First-principles data

When the reaction 1/2 [ScBr3]2(g) + 4 SiH4(g) → ScSi(s) + 3 SiH3Br(g) + 7/2 H2(g) is calculated with optB88-vdW//rev-vdW-DF2 (remark: this method missed its lab check, putting depositions too far uphill), the reaction energy without zero-point or thermal corrections is 1.46 eV, the Gibbs free energy change at 200 °C for gaseous reactants and products each at 1 bar is 0.33 eV, the Gibbs free energy change at 300 °C for gaseous reactants and products each at 1 bar is 0.11 eV and the Gibbs free energy change at 400 °C for gaseous reactants and products each at 1 bar is -0.11 eV.
We ran DFT (PBEsol) on the band of the bend of OH bonded to two Hf and Mo (mixed with the bend of OH bonded to two Hf; the higher in wavenumber of 2 such; one mode per cell) at the reacting site after the step O-H* + MoO2Cl2 → O-MoO2Cl* + HCl on hydroxylated (001) face of monoclinic-phase HfO₂ with bridge-bonded OH at an areal density of 7.6 nm⁻² (simulation cell of 1.1 nm²) (remark: not checked against measurements; the product may have lower forms) and found that its absolute IR intensity A per cell (E-field perpendicular to the surface) is 51 km/mol.
We ran PBE0-D3(BJ)/SMD//B3LYP-D4 on the aqueous cleavage of the Ge-O bond of Ge(OGeH3)2(OH)-OGeH3 (a cluster model of GeO2) by F⁻ (3 further explicit waters, etchant at 1 mol/L, associative path) (remark: this method missed its lab check) and found that its free energy of the pre-reaction complex with respect to the isolated reactants at 25 °C is 21.8 kJ mol⁻¹, its Gibbs energy of activation Δ‡G for TS1 measured from the isolated reactants (formation of the Ge-F bond, 25 °C) is 40.8 kJ mol⁻¹, its Gibbs free energy of the first intermediate (adduct) relative to the separated reactants at 25 °C is 27.4 kJ mol⁻¹, its Gibbs free energy change from the isolated reactants to the second transition state (involving 2 H transfers) at 25 °C is 75.1 kJ mol⁻¹, its ΔG of the second intermediate vs. separated reactants (adduct, 25 °C) is 77.4 kJ mol⁻¹ and its G(INT3, adduct) − G(separated reactants) at 25 °C is 78.5 kJ mol⁻¹.
When gaseous CrCp(OH) (name: (cyclopentadienyl)(hydroxo)chromium) is calculated with ωB97M-V//ωB97X-D3(BJ) (remark: not checked against measurements), the vertical ionisation energy (VIE) is 7.05 eV, the adiabatic IE is 6.55 eV, the adiabatic electron affinity is 0.53 eV and the anion VDE is 1.18 eV.
When O₂ on fluorinated α-Al₂O₃(0001), terminal F density 5.1 nm⁻², bridging F density 5.1 nm⁻² (undissociated, 0.73 molecules/nm²) is calculated with r²SCAN+rVV10, the sum of the net atomic Bader charges over the adsorbate is 0.00 e, the adsorption-induced vacuum level shift is -0.15 eV and the absolute value of the Hirshfeld magnetic moment on the adsorbate is 1.97 Bohr magnetons.
When cleavage on the (211) plane of SrF2 [Fm-3m] (fluorite-type structure, cut between atomic planes 1.18 Å apart, with Sr and F outermost on both sides) is calculated with DFT (r2SCAN) (remark: on a k-mesh that may miss the band edges), the calculated bandgap at a rigid opening displacement of 1.05 Å is 6.16 eV, the calculated bandgap at a rigid opening displacement of 1.4 Å is 5.64 eV, the calculated bandgap at a rigid opening displacement of 1.9 Å is 5.03 eV, the calculated bandgap at a rigid opening displacement of 2.6 Å is 4.44 eV and the calculated bandgap at a rigid opening displacement of 3.6 Å is 4.01 eV.
When a surface Si atom (bonded to H and 3 Si; 0.8 Å below the adsorbate-free surface's top heavy atom) beside reacted Br2 (split into 2 × Br (on Si)) on H–Si(111) (one Si–H bond per top-layer atom) (at a coverage of 0.87/nm²) is calculated with r²SCAN on r²SCAN+rVV10 geometries (remark: other products may be lower), the Si Bader charge (ground state) is 0.53 e and the final-state Bader charge of Si, including the core-hole charge is -0.83 e.
When a-Al-Sn-Zn-O (Al:Sn:Zn = 1:2:4) containing an H_i defect is calculated with DFT (r2SCAN) (remark: a learned potential made the glass; not checked against measurements; leaves out levels buried in the valence band; some of its traps are shallow in r2SCAN, and may ionise in a larger cell), the standard deviation of the filled Kohn-Sham defect-level position over sites, q = -1, as OH beside two trapped electrons is 0.41 eV.
When an ordered monolayer of the amine C8H19N (R-NH2 → RNH2*, R = octyl) on bare Ta(110) surface (2-molecule cell, 3.72 molecules/nm²) is calculated with rev-vdW-DF2 (remark: this kind of calculation missed its lab check), the z_max(molecules) − z_max(uncoated surface), excluding H atoms is 9.0 angstrom.
When the reaction O-H* + O-Y(MeCp)2* → (O)2Y(MeCp)* + MeCpH (later ligand exchange; following O-H* + Y(MeCp)3 → O-Y(MeCp)2* + MeCpH; the grafted Y is bonded to one O and one OH of the surface) on a-SiO₂ at a surface coverage of 4.1 OH/nm² (simulation cell of area 1.45 nm²) is calculated with rev-vdW-DF2//r²SCAN+rVV10 (remark: not checked against measurements; one patch of a glass that a learned potential made), the reaction energy to the separated products is 1.79 eV, the ΔE (reaction, separated products, best site found) is 1.24 eV, the reaction energy to the adsorbed products, before desorption is -0.02 eV and the volatile by-product desorption energy is 1.81 eV.
When a vacancy of O in rutile TiO2 [P42/mnm] (net spin 0 μB at charge +2 and 1 μB at charge +1) is calculated with HISS (remark: depends on the cell's size), the configuration-coordinate difference ΔQ between the q = +2 and q = +1 equilibrium geometries is 1.80 amu^½ Å and the largest shift in atomic position between the relaxed +2 and +1 charge states is 0.12 angstrom.
We ran CCSD(T)//ωB97X-D3(BJ) on the gas-phase dissociative ionization e⁻ + GeMe3Et → GeMe2Et⁺ + CH3 + 2 e⁻ (remark: not checked against measurements) and found that its thermochemical reaction threshold ΔE(0 K) is 9.72 eV.
When Al(C₂H₅)₃Cl* → Al(C₂H₅)₃* + Cl* on Al/Cu-terminated η2-CuAl(001) (axes b < c < a) is calculated with harmonic transition-state theory on RPBE//rev-vdW-DF2 (remark: only an estimate, as no saddle converged), the log10 k_fwd (s⁻¹) at 200 °C is 3.8, the log10 k_fwd (s⁻¹) at 300 °C is 5.5, the log10 k_fwd (s⁻¹) at 400 °C is 6.6 and the lg(k_rev/s⁻¹) at 300 °C, site-normalised, unit coverages is 4.3.
When the reaction Cu(Me-amd)* → Cu* + Me-amd* on Al-terminated θ-CuAl2(001) precovered with 6.8 CH3 per nm² (1.46 nm² cell, Me-amd: N,N'-dimethylacetamidinate) is calculated with rev-vdW-DF2 (remark: the saddle has no imaginary mode on a rigid slab; the surface itself rearranges; the layer rearranges into a higher form than its reference, and a lower one may exist), the breaking Cu-N bond distance at the TS is 2.32 angstrom, the transition-state net Bader charge of the adsorbate is -1.98 e and the zero-point energy contribution to the forward activation barrier is -0.02 eV.
We ran DFT (PBEsol) on the band of the antisymmetric W-F stretch of F bonded to W (the higher in wavenumber of 2 such; 2 modes per cell) at the reacting site after the step O-WF5* + H2O → O-WF4(OH)* + HF (earlier: WF6 binds at O-H and loses F as HF) on OH-terminated amorphous InGaZnO₄ (6.9 OH nm⁻²) (simulation cell of 1.2 nm²) (remark: such values missed their lab check in r2SCAN+rVV10; one small patch, and a learned potential made the glass; the product may have lower forms; less sure, as it couples to atoms that were held) and found that its harmonic vibrational frequency (intensity-weighted average) is 556 1/cm.
We ran r²SCAN on HSE06 geometries on a substitutional Hg dopant in diamond-cubic Ge (at the measured lattice, charge 0, spin 1, about C3v symmetry, nucleus: Ge with 4 Ge at 2.44 to 2.46 Å, 4.01 Å from the atom with the most spin, mean of 6 alike) (remark: the ground state is unsure; probably depends on the cell's size; sensitive to the k-mesh) and found that its net spin within the atom's Voronoi cell is 0.033 electrons.